Computed values

AsKSe2 (Cc)
functional: r2SCAN+rVV10 and r2SCAN
average LO phonon energy: 18 meV

GeSe2Zn (P3m1)
functional: r2SCAN+rVV10 and r2SCAN
average LO phonon energy: 22 meV

CuErS3Sr (Cmcm)
functional: r2SCAN meta-GGA
average LO phonon energy: 31 meV

sulvanite-type copper tantalum selenide
functional: r2SCAN meta-GGA
average LO phonon energy: 32 meV

Ag2CdSiS4 (Pmn21)
functional: r2SCAN meta-GGA
average LO phonon energy: 31 meV

defect chalcopyrite cadmium gallium selenide (I-4)
functional: r2SCAN+rVV10 and r2SCAN
average LO phonon energy: 26 meV

BaBiNa (P-62m)
functional: r2SCAN+rVV10 and r2SCAN
average LO phonon energy: 14 meV

beta-osmium tetraphosphide
functional: r2SCAN meta-GGA
average LO phonon energy: 36 meV

AgAlSnTe4 (I-4)
functional: r2SCAN+rVV10 and r2SCAN
average LO phonon energy: 20 meV

BaSn2Te3 (P-3m1)
functional: r2SCAN+rVV10 and r2SCAN
average LO phonon energy: 14 meV

Ba3GeS5 (Pnma)
functional: r2SCAN+rVV10 and r2SCAN
average LO phonon energy: 27 meV

BaGaGeH (P3m1)
functional: r2SCAN meta-GGA
average LO phonon energy: 37 meV